Calculated properties

- OH-terminated α-Al2O3(0001) with 15.3 bridging OH nm⁻², band of the bend of OH bonded to two Al (the highest in wavenumber of 3 such; 5 modes per cell) at the reacting site before the step O-H* + MoF6 → O-MoF5* + HF, 1.4 nm² cell: DFT (PBEsol) (remark: not checked against measurements) IR intensity per cell from the dynamic dipole normal to the surface 32 km/mol
- (2×1) Si(001) with H termination everywhere else, band of the bend of GeH bonded to Ge and two Si (2 modes per cell) at the reacting site after the step SiH4(g) → SiH3* + H* (at the two atoms of one dimer (bare Ge and bare Ge)), 2.4 nm² cell: DFT (PBEsol) (remark: not checked against measurements; the product may have lower forms) IR intensity per cell from the dynamic dipole normal to the surface 0.4 km/mol
- (0001) surface of β-Si3N4 bearing 6.0 NH2 and 6.0 NH per square nanometer, band of the rock of CH3 bonded to C (mixed with the C-C stretch of CH2 bonded to C and Si; skeletal bend at Si bonded to C, two Cl and N; the higher in wavenumber of 2 such; one mode per cell) at the reacting site after the step N-H* + Si(nPr)Cl3 → N-Si(nPr)Cl2* + HCl, 1.5 nm² cell: r²SCAN+rVV10 (remark: not checked against measurements; the product may have lower forms) IR intensity per cell from the dynamic dipole normal to the surface 0.0 km/mol
- hydroxylated tetragonal SrTiO3(001), SrO-ended, with 3.3 OH that bridge two Sr and 3.3 lattice OH per nm², band of the bend of OH bonded to two Sr and Ti (the higher in wavenumber of 2 such; 4 modes per cell), 1.2 nm² cell: r²SCAN+rVV10 (remark: not checked against measurements; the real surface's full reconstruction is left out) IR intensity per cell from the dynamic dipole normal to the surface 2.6 km/mol
- AlN(10-10), with one NH2 on each top Al and one H on each top N, band of the Si-N stretch of NH bonded to Al and Si (mixed with the skeletal bend at Si bonded to three C and N; bend of NH bonded to three Al; one mode per cell) at the reacting site after the step N-H* + SiMe3(NMe2) → N-SiMe3* + HNMe2, 0.9 nm² cell: DFT (PBEsol) (remark: not checked against measurements; the product may have lower forms) IR intensity per cell from the dynamic dipole normal to the surface 87 km/mol
- otherwise H-covered Ge(001)-2×1, with its top layer of Si, band of the Si-Cl stretch of Cl bonded to Si (one mode per cell) at the reacting site before the step Cl* + H* → HCl(g) (with both atoms from the first of two neighbouring top atoms that aren't dimerised (SiH-Cl and SiH-H); each site atom also has an outer H), 2.6 nm² cell: DFT (PBEsol) (remark: not checked against measurements; rough, from few k-points) integrated IR absorption intensity per cell, summed over both in-plane polarisations 6.4 km/mol
- a-SiO2 with 4.1 surface OH sites per nm², band of the Si-O stretch of OH bonded to Si (mixed with the motion of the slab's own bonds; symmetric Si-O stretch of OH bonded to Si; the lower in wavenumber of 2 such; one mode per cell) at the reacting site after the step O-H* + SiMe3Cl → O-SiMe3* + HCl, 1.5 nm² cell: rev-vdW-DF2 (remark: not checked against measurements; one small patch, and a learned potential made the glass; the product may have lower forms) IR intensity per cell from the dynamic dipole normal to the surface 7.1 km/mol
- otherwise H-terminated 4H-SiC(11-20), band of the Si-H stretch of SiH bonded to three C (the lower in wavenumber of 2 such; one mode per cell) at the reacting site before the step SiH4(g) → SiH3* + H* (at two bonded surface atoms (bare Si and bare C)), 1.1 nm² cell: rev-vdW-DF2 (remark: not checked against measurements) IR intensity per cell from the dynamic dipole normal to the surface 26 km/mol
- Si0.5Ge0.5(100)-(2×1), with one H on each dimer atom, band of the bend of SiH bonded to three Ge (mixed with the bend of SiH bonded to two Ge and Si; 2 modes per cell) at the reacting site before the step Si-H* + Hf(NMe2)4 → Si-Hf(NMe2)3* + HNMe2, 1.2 nm² cell: DFT (PBEsol) (remark: not checked against measurements; one random arrangement of the alloy) IR intensity per cell from the dynamic dipole normal to the surface 0.0 km/mol